{"formula": "wurtzite-structured Al0.75Y0.25N(0001) thin film with hafnium (0001) top and bottom electrodes shorted together", "case": "8 cation planes thick, ordered alloy with zigzag chains of the rarer cation, hcp Hf strained to fit the film, single domain, at the interface that the polarization points away from", "xc": "r2SCAN+rVV10", "remark": "not checked against measurements; the electrode is strained by up to 5.0%; an interface reacted", "density of atomic contacts across the interface between film-side N and electrode-side Hf [per nm²]": 48.3, "d_min(N_film–Hf_electrode) [Å]": 2.20, "mean interfacial bond length between film N and electrode Hf [Å]": 2.29, "density of atomic contacts across the interface between film-side Al and electrode-side Hf [per nm²]": 24.2, "d_min(Al_film–Hf_electrode) [Å]": 2.85, "mean interfacial bond length between film Al and electrode Hf [Å]": 2.94}